| compound | case | theory | remark | result |
|---|---|---|---|---|
| H/Ru(0001) (1 ML, fcc hollow) | surface Ru atom (bonded to 3 H and 9 Ru, and to Zr of the adsorbate; level with the adsorbate-free surface's top heavy atom) beside intact adsorbed Zr(NMe2)4, surface coverage 0.99 nm⁻² | r²SCAN ΔSCF on r²SCAN+rVV10 geometries | its lab check passed, but had no case like this; partly dissociated, with a bond stretched by over 18%; a bond of the surface opens | EB(Ru 3d5/2) (EF = 0, calibrated to one experimental line) 279.82 eV; Ru 3d5/2 binding energy shift relative to the substrate peak -0.18 eV; initial-state contribution to the substrate-referenced ruthenium 3d5/2 binding-energy shift -0.09 eV; screening component of the substrate-referenced ruthenium 3d5/2 binding-energy shift -0.09 eV |
| RuAl(110) (clean surface) | surface Ru atom (bonded to H, 6 Al and 4 Ru; 0.1 Å above the adsorbate-free surface's top heavy atom) beside reacted EtSH (split into C2H5S (on Ru) and H (on Ru)), surface coverage 1.00 nm⁻² | PBEsol ΔSCF on r²SCAN+rVV10 geometries | its lab check passed, but had no case like this; its calibration, in a metal, may not carry over; other products may be lower | EB(Ru 3d5/2) (EF = 0, calibrated to one experimental line) 278.63 eV |